Simulation summary

## TaSm3O7 (C2221, No. 20)
r²SCAN results
largest phonon frequency in the Brillouin zone: 862 cm^-1
maximum longitudinal phonon frequency at the Gamma point: 862 cm^-1
average phonon frequency: 318 cm^-1
Debye characteristic temperature from the first moment of the phonon spectrum: 610 K
maximum phonon gap: 60 cm^-1
zero-point vibrational energy: 59.2 meV atom⁻¹

## AgAsO4 (C2/c, No. 15)
r²SCAN results
largest phonon frequency in the Brillouin zone: 866 cm^-1
maximum longitudinal phonon frequency at the Gamma point: 866 cm^-1
average phonon frequency: 395 cm^-1
Debye characteristic temperature from the first moment of the phonon spectrum: 757 K
maximum phonon gap: 145 cm^-1
zero-point vibrational energy: 73.4 meV atom⁻¹